Simulation summary

α-cristobalite SiO₂(101) with 4.9 Q3 silanols (single Si-OH) per nm², reaction O-Zr(NEtMe)3* + NH3 → O-Zr(NH2)(NEtMe)2* + HNEtMe (co-reactant's ligand exchange; following O-H* + Zr(NEtMe)4 → O-Zr(NEtMe)3* + HNEtMe; the grafted Zr is bonded to one O and one OH of the surface), 1.63 nm² surface cell by RPBE//r2SCAN+rVV10 (remark: r2SCAN+rVV10 missed its lab check on barriers; a lower path may exist; the path ends above the lowest product, and the step's own rise may be far lower) → overall energy barrier including desorption (largest rise from any state to a later one) 0.40 eV
outward diffusion of P at the Pd(111) surface, 1.7 P atoms/nm², from its most stable site up to 2.15 Å deep to that on the surface by BEEF-vdW on rescaled rev-vdW-DF2 geometries (remark: not checked against measurements) → overall ΔE‡ (no ZPE correction) 1.32 eV
inward diffusion of C at the Mo(100) surface, 1.3 C atoms/nm², from its most stable site up to 2.15 Å deep to that 2.15 to 4.3 Å deep by r2SCAN+rVV10 on rescaled rev-vdW-DF2 geometries (remark: the same calculation in rev-vdW-DF2 missed its lab check) → overall ΔE‡ (no ZPE correction) 2.09 eV
LaF3(0001), ligand transfer F* + AlCl(CH3)2 → CH3* + AlFCl(CH3), which hands CH3 to a top La atom (originally bonded to 9 F; already with 2 CH3 in place of as many F), 1.33 nm² cell by RPBE//r2SCAN+rVV10 (remark: r2SCAN+rVV10 missed its lab check on barriers; a higher saddle may lie on the way; the ligand ends on another atom) → overall barrier including desorption (largest rise from any state to a later one) 2.17 eV
pristine (0001) facet of β-phase Si₃N₄, etch step *Si + *NH2 + HBr(g) → *Si-Br + NH3(g) (HBr turning NH2 into NH3; once the site has reacted with 2 HBr), 1.50 nm² surface cell by rev-vdW-DF2//r2SCAN+rVV10 (remark: not checked against measurements; a higher saddle may lie on the way; a ligand bridges two atoms, which the equation doesn't show; includes a rearrangement after desorption; the surface is metastable, as it has a lower form) → overall energy barrier (largest increase from any state to a subsequent one, including desorption) 1.79 eV
MgF₂ surface with (110) orientation, ligand transfer F* + SiCl4 → Cl* + SiFCl3, which hands Cl to a top Mg atom (originally bonded to 5 F), 1.58 nm² surface cell by r2SCAN+rVV10 (remark: this method missed its lab check on barriers; a more strongly bound state lies off this path) → overall barrier including desorption (largest rise from any state to a later one) 0.70 eV
hydroxyl-terminated α-Al₂O₃(0001), 15.3 bridging OH per nm², reaction O-H* + Mn(iPr-amd)2 → O-Mn(iPr-amd)* + HiPr-amd (first ligand exchange; iPr-amd = N,N'-diisopropylacetamidinato), 1.37 nm² surface cell by HSE06-D3(BJ)//r2SCAN+rVV10 (remark: r2SCAN+rVV10 missed its lab check on barriers) → overall energy barrier including desorption (largest rise from any state to a later one) 1.09 eV
wurtzite ZnO(0001) fluorinated with 5.6 bridging F nm⁻², etch step *ZnF2 + *O + HF(g) + HF(g) → *ZnF2-F + *O-H + HF(g), where F is shared with Zn and Zn (HF splitting its H-F bond over ZnF2 and O, with a second HF as the proton's relay), 1.08 nm² surface cell by r2SCAN+rVV10 (remark: not checked against measurements; a barrierless path may exist; a higher saddle may lie on the way; other bonds change too; the polar slab has an unscreened field; the saddle covers only a later part of the step) → overall energy barrier (largest increase from any state to a subsequent one, including desorption) 1.11 eV
pristine InP(110) surface, etch step *In + *PH2 + HBr(g) → *In-Br + PH3(g) (HBr turning PH2 into PH3; once the site has reacted with 2 HBr), 1.47 nm² surface cell by r2SCAN+rVV10 (remark: not checked against measurements; a better way to the gas may need less; a lower path may exist; the reference surface relaxed to a lower form) → overall barrier including desorption (largest rise from any state to a later one) 1.21 eV
Ru(10-10) with 6.5 Cl per nm² on its terrace, etch step *RuO3 + *Cl → RuO3Cl(g) (the Ru is an adatom, and takes Cl from the terrace), 0.92 nm² cell by RPBE//r2SCAN+rVV10 (remark: not checked against measurements; a higher saddle may lie on the way; its electronic state is in doubt; r2SCAN+rVV10's magnetism here may be an artefact; the open-shell product is less sure) → overall barrier including desorption (largest rise from any state to a later one) 2.95 eV
F in-diffusion at the Ru/Si-terminated CsCl-type RuSi(110) surface, most weakly bound F adatom at a coverage of 9.6 atoms/nm² (7 per cell), the rest remaining adsorbed, from its most stable surface site to its most stable subsurface site within 2.15 Å of the surface by RPBE on rescaled rev-vdW-DF2 geometries (remark: not checked against measurements; metastable, as a structure with another adatom moved lies lower; the saddle leads to a state with a displaced host atom) → overall ΔE‡ (no ZPE correction) 3.84 eV
migration of the N atom deeper into Al₃Ti at its Al-terminated (110) surface, most weakly bound N adatom at a coverage of 5.7 atoms/nm² (4 per cell), the rest remaining adsorbed, from its most stable surface site to its most stable subsurface site within 2.15 Å of the surface by r2SCAN+rVV10 on rescaled rev-vdW-DF2 geometries (remark: not checked against measurements) → overall ΔE‡ (no ZPE correction) 0.49 eV
inward diffusion of B at the Al-terminated γ-TiAl(110) surface, indices of the four-atom cell, 1.5 B atoms/nm², from its most stable site on the surface to that up to 2.15 Å deep by rev-vdW-DF2 (remark: not checked against measurements) → overall ΔE‡ (no ZPE correction) 1.04 eV, ZPE correction to Ea -0.01 eV, ν0(300 °C) 6.8e+12 s⁻¹
diffusion of N toward the bulk at the Si/Ti-terminated TiSi(210) surface, axes b < c < a, the most weakly bound atom of an adsorbed layer of 5.1 N atoms/nm² (5 per cell), with the others left on the surface, from its most stable site on the surface to that up to 2.15 Å deep by rev-vdW-DF2 (remark: not checked against measurements) → overall ΔE‡ (no ZPE correction) 1.14 eV, ZPE correction to Ea -0.02 eV, ν0(300 °C) 5.6e+12 s⁻¹
migration of the S atom deeper into Mo₃Si at its Si-terminated (110) surface, 1.5 × 10¹⁴ S atoms/cm², migration from the most favorable site no deeper than 2.15 Å to the most favorable one 2.15–4.3 Å deep by BEEF-vdW on rescaled rev-vdW-DF2 geometries (remark: not checked against measurements; a host atom moved far off its site; metastable, as a structure with a displaced host atom lies lower) → overall ΔE‡ (no ZPE correction) 2.55 eV
outward F diffusion at IrAl(110) (Al/Ir termination), F_sub → F_ads between lowest-energy sites, starting depth ≤ 2.15 Å, weakest-bound of 3 adatoms per cell (5.9 nm⁻²), the rest coadsorbed by RPBE on rescaled rev-vdW-DF2 geometries (remark: not checked against measurements; a whole plane shifted sideways, so it may depend on the slab's size; the saddle leads to a state with another adatom moved) → overall ΔE‡ (no ZPE correction) 0.04 eV
ZnF₂(110) with a single extra ZnF₂ formula unit, ligand transfer F* + SiHCl(CH3)2 → Cl* + SiHF(CH3)2, which hands Cl to the added Zn atom (originally bonded to 5 F), 1.65 nm² surface cell by HSE06-D3(BJ)//r2SCAN+rVV10 (remark: r2SCAN+rVV10 missed its lab check on barriers; a more strongly bound state lies off this path; the product has a lower form) → overall barrier including desorption (largest rise from any state to a later one) 0.99 eV
a-HfO₂ surface, F surface density 6.7 nm⁻², ligand transfer F* + HI → I* + HF, which hands I to a top Hf atom (originally bonded to 5 F and 1 O), 1.19 nm² surface cell by RPBE//r2SCAN+rVV10 (remark: r2SCAN+rVV10 missed its lab check on barriers; a more strongly bound state lies off this path; one patch of a glass that a learned potential made; the barrier may be largely the molecule's release from another site; the products lie above the transition state; the saddle covers only part of the step; the surface is metastable, as it has a lower form) → overall barrier including desorption (largest rise from any state to a later one) 0.53 eV
hydroxylated bixbyite In₂O₃(111) with 3.4 bridging OH/nm², reaction O-H* + ZrCp(NMe2)3 → O-Zr(C5H5)(NMe2)2* + HNMe2 (first ligand exchange), 1.78 nm² surface cell by HSE06-D3(BJ)//r2SCAN+rVV10 (remark: r2SCAN+rVV10 missed its lab check on barriers; a barrierless path may exist; the path ends above the lowest product, and the step's own rise may be far lower) → overall energy barrier including desorption (largest rise from any state to a later one) 0.87 eV
bare Ge(100), with buckled dimers (p(2×2)), etch step (*Ge)2(*GeI)GeI → the surface without it + GeI2(g) (GeI2 leaving, with its neighbour's I; once the site has reacted with 1 I2), 1.28 nm² cell by HSE06-D3(BJ)//r2SCAN+rVV10 (remark: r2SCAN+rVV10 missed its lab check on barriers; for the first to leave a perfect terrace; its electronic state is in doubt; the products lie above the transition state; the saddle covers only part of the step) → overall barrier including desorption (largest rise from any state to a later one) 4.66 eV
H-covered Ge(001)-2×1, reaction GeH3(g) + H* → GeH4(g) (abstraction by a radical) at a surface Sn atom next to Ge, 2.56 nm² cell by RPBE//r2SCAN+rVV10 (remark: r2SCAN+rVV10 missed its lab check on barriers; no saddle was found) → overall energy barrier including desorption (largest rise from any state to a later one) 0.00 eV
LiF surface with (100) orientation, ligand transfer F* + Zn(C2H5)2 → C2H5* + ZnF(C2H5), which hands C2H5 to a top Li atom (originally bonded to 5 F), 1.18 nm² surface cell by ωB97M-V//r2SCAN+rVV10 (remark: r2SCAN+rVV10 missed its lab check on barriers; a higher saddle may lie on the way; no saddle was found) → overall barrier including desorption (largest rise from any state to a later one) 2.99 eV
inward diffusion of F at the N-terminated ε-TaN(101̄1) surface, F coverage 1.2 atoms/nm², from the most stable surface site to the most stable subsurface site up to 2.15 Å deep by RPBE on rescaled rev-vdW-DF2 geometries (remark: not checked against measurements; the saddle leads to a state with a displaced host atom) → overall ΔE‡ (no ZPE correction) 5.12 eV
bare tetragonal SrTiO3(001), TiO2-ended, etch step *OH + *OH → *O + H2O(g) (H2O forming from OH and a neighbouring OH; once the site has reacted with 2 HCl), 1.21 nm² cell by HSE06-D3(BJ)//r2SCAN+rVV10 (remark: not checked against measurements; a better way to the gas may need less; the initial surface may have a lower form) → overall barrier including desorption (largest rise from any state to a later one) 1.99 eV